DFT results

* Mg2SnBi (P1): r2SCAN+rVV10 ΔEf -0.15 eV/atom
* SrBeNpN3 (P21/m): r²SCAN electron effective mass m* 1.90 m0
* monoclinic Ba2BiTaO6: r2SCAN shifted to the HSE06 gap nb(589 nm) 2.27, n(589 nm) at 21° from the a axis 2.27, refractive index (589 nm, 15° from c) 2.28
* CoIrAl2 (#123): r²SCAN reflectivity (450 nm) 40 %, reflectivity (550 nm) 44 %, reflectivity (633 nm) 48 %, reflectivity (650 nm) 48 %